When Sn2TaSe2 [P6_3/mmc, #194] is calculated with r2SCAN, the principal plasma energy ratio ħω_p,mid/ħω_p,max is 1, the total solar absorptance of a smooth, flat surface is 34 %, the visible light transmittance of a film 10 nm thick is 38 %, the plasmonic quality factor −ε_1/ε_2 at 633 nm is 0.56, the R(633 nm) is 65 % and the polarization contrast in reflectance at 633 nm is 25 points.

We ran HSE06 on MgRu2O6 [P4_2/mnm, #136] and found that its theoretical energy gap is 1.34 eV.

When Na2PbNiO4 [P4_122, #91] is calculated with r²SCAN+U, the magnetization M is 0.00 μB/atom.

We ran r²SCAN with the coupling to phonons on MgMo2N3 [P63/mmc] and found that its linear specific heat coefficient at the r2SCAN level is 6.02 mJ/(mol K²).

We ran r2SCAN on Na3Li3ZnO4(11-20) [P6_3mc, #186] (remark: perhaps lowered by a distortion) and found that its specific surface energy is 0.57 J m-2.

We ran r²SCAN+rVV10 on the (100) surface of BiIn3Te4 [I4/mmm] and found that its specific surface energy is 0.38 J m-2.

We ran HSEsol on KNa11Al4F24 [R3, #146] and found that its E_f is -3.29 eV atom⁻¹.

When Mg6Be24Se25S5(001) [Pm, #6] is calculated with r²SCAN+rVV10, the specific surface energy is 0.66 J m-2.

When WRe [P4/nmm, #129] is calculated with PBEsol, the mean atomic volume is 15.2 Å^3/atom.

We ran r2SCAN on Mo3Re2Tc3 [R32, #155] and found that its mean atomic volume is 15.0 Å^3/atom.

When Sc4SbTe3 [Pm-3m, #221] is calculated with r2SCAN, the a* − b* is 10.

When Ca7LaPt2(010) [C2/m, #12] is calculated with r2SCAN, the specific surface energy is 0.45 J m-2.